Formula; Space group; Case; Method; Remark; Result
α-quartz silicon dioxide; -; pair made of a zirconium-for-silicon substitution and a zirconium-for-silicon substitution, minimum-energy configuration at every charge state; DD-r²SCAN; "the pair may not be bound; depends on the cell's size; not checked against measurements"; "pressure derivative of the (+1/0) level position above the valence-band maximum 134 meV/GPa; d[EC − ε(+1/0)]/dP -5 meV/GPa"
rhombohedral LaAlO3; R-3c; Si on Al's site next to a vacancy of O, in its lowest form at each charge; HSE06 hybrid DFT; "rough, as the host's stress is far from linear; the pair may not be bound; not checked against measurements"; "pressure derivative of the (+2/+1) level position above the valence-band maximum -11 meV/GPa; d[EC − ε(+2/+1)]/dP 2 meV/GPa"
cubic zinc telluride; -; zinc divacancy, minimum-energy configuration at every charge state; HSE06 hybrid DFT; "the pair may not be bound; an unsure charge correction; not checked against measurements"; "pressure derivative of the (-3/-4) level position above the valence-band maximum 17 meV/GPa; d[EC − ε(-3/-4)]/dP 93 meV/GPa"
A-lanthanum(III) oxide; -; pair made of an aluminum-for-lanthanum substitution and a germanium-for-lanthanum substitution, minimum-energy configuration at every charge state; DD-r²SCAN; "depends on the cell's size; its two charges lie on unlike sites or axes; not checked against measurements"; "pressure derivative of the (-1/-3) level position above the valence-band maximum 56 meV/GPa; d[EC − ε(-1/-3)]/dP -53 meV/GPa"